Simulation summary

We ran r²SCAN on GaAs (F-43m) with F on 3.12% of the As sites (6.9×10²⁰ cm⁻³) (periodic array of neutral dopants, at the undoped r2SCAN lattice, second-lowest competing form, site symmetry -43m) (remark: not checked against measurements) and found that its relative energy with respect to the preferred configuration with site symmetry mm2 is 0.86 eV, its mean F nearest-neighbour bond length is 2.337 Å and its F off-centering distance is 0.00 Å.